Computed values

Calculations on Mg2AmH6 (space group P4/mmm) with r2SCAN yield a dNN(Mg–H) of 1.80 angstrom and a dNN(Am–H) of 2.46 angstrom. With r²SCAN+U, we obtain for UPdNiO6 (space group P42nm) a dNN(Pd–O) of 1.99 angstrom, a dNN(Ni–O) of 2.04 angstrom and a dNN(U–O) of 2.07 angstrom. Calculations on Ir3Ta2Mg2 (space group R-3m) with r2SCAN yield a dNN(Ta–Ir) of 2.61 angstrom and a dNN(Mg–Ir) of 2.81 angstrom. With r2SCAN, we obtain for ZnPdCo2Sc4 (space group R-3m) a dNN(Sc–Co) of 2.80 angstrom, a dNN(Sc–Pd) of 2.80 angstrom and a dNN(Sc–Zn) of 2.81 angstrom. Calculations on La6AgSe5 (space group C2/m) with r²SCAN+rVV10 yield a dNN(La–Se) of 3.01 angstrom and a dNN(Ag–La) of 3.10 angstrom. Calculations on Cu3O6Se (space group Cmcm) with r²SCAN+U yield a dNN(Se–O) of 1.61 angstrom and a dNN(Cu–O) of 1.93 angstrom. With r2SCAN, we obtain for Ga2Y3 (space group I4/mcm) a minimum Ga–Ga interatomic distance of 2.78 angstrom and a dNN(Y–Ga) of 2.91 angstrom. With r2SCAN, we obtain for PdLiNaF6 (space group P42nm) a dNN(Pd–F) of 1.92 angstrom, a dNN(Li–F) of 2.08 angstrom and a dNN(Na–F) of 2.18 angstrom. Calculations on Ir6MnTi (space group P4/mmm) with r2SCAN yield a minimum Ir–Ir interatomic distance of 2.69 angstrom, a dNN(Mn–Ir) of 2.70 angstrom and a dNN(Ti–Ir) of 2.72 angstrom. Calculations on V2PuTlO8 (space group C2/m) with r2SCAN yield a dNN(V–O) of 1.61 angstrom, a dNN(Pu–O) of 2.11 angstrom and a dNN(Tl–O) of 2.92 angstrom. With r2SCAN, we obtain for TiAgCsF6 (space group P312) a dNN(Ti–F) of 1.88 angstrom, a dNN(Ag–F) of 2.45 angstrom and a dNN(Cs–F) of 3.01 angstrom. With r2SCAN, we obtain for ZnIrCoTa (space group F-43m) a dNN(Co–Zn) of 2.64 angstrom, a dNN(Ta–Co) of 2.64 angstrom and a dNN(Ta–Ir) of 2.64 angstrom. Calculations on PbPdCl4 (space group I-4m2) with r²SCAN+rVV10 yield a dNN(Pd–Cl) of 2.31 angstrom and a dNN(Pb–Cl) of 3.00 angstrom. With r2SCAN, we obtain for AlAgTl2F6 (space group Fm-3m) a dNN(Al–F) of 1.81 angstrom, a dNN(Ag–F) of 2.43 angstrom and a dNN(Tl–F) of 3.02 angstrom. Calculations on Ga2ZnSc2 (space group P4/mbm) with r2SCAN yield a minimum Ga–Ga interatomic distance of 2.53 angstrom, a dNN(Zn–Ga) of 2.56 angstrom and a dNN(Sc–Ga) of 2.79 angstrom. Calculations on Zr3NbV8 (space group R3m) with r2SCAN yield a minimum V–V interatomic distance of 2.56 angstrom, a dNN(Zr–V) of 2.97 angstrom and a dNN(Nb–V) of 2.99 angstrom. With r²SCAN+U, we obtain for Mn3NiZn2O8 (space group C2/m) a dNN(Mn–O) of 1.90 angstrom, a dNN(Zn–O) of 1.94 angstrom and a dNN(Ni–O) of 2.04 angstrom. Calculations on Zn2Ca2Si3 (space group Cmcm) with r2SCAN yield a minimum Si–Si interatomic distance of 2.33 angstrom, a dNN(Zn–Si) of 2.47 angstrom and a dNN(Ca–Si) of 3.05 angstrom. With r2SCAN, we obtain for NbCo2B2 (space group Cmc21) a minimum B–B interatomic distance of 1.84 angstrom, a dNN(Co–B) of 2.04 angstrom and a dNN(Nb–B) of 2.47 angstrom. Calculations on NiCoZr4Sb2 (space group Pm) with r2SCAN yield a dNN(Ni–Sb) of 2.59 angstrom, a dNN(Zr–Co) of 2.62 angstrom, a dNN(Co–Sb) of 2.64 angstrom and a dNN(Zr–Ni) of 2.71 angstrom. Calculations on Cu3Sr3Si (space group C2/m) with r2SCAN yield a dNN(Cu–Si) of 2.40 angstrom, a minimum Cu–Cu interatomic distance of 2.51 angstrom and a dNN(Sr–Cu) of 2.99 angstrom. Calculations on MoTiAs2 (space group Pmc21) with r2SCAN yield a dNN(Ti–As) of 2.50 angstrom and a dNN(Mo–As) of 2.52 angstrom. With r²SCAN+U+rVV10, we obtain for InMn3I8 (space group R-3m) a dNN(Mn–I) of 2.92 angstrom and a dNN(In–I) of 3.06 angstrom. With r2SCAN, we obtain for ULi2O4 (space group Pnma) a dNN(Li–O) of 1.89 angstrom and a dNN(U–O) of 1.91 angstrom.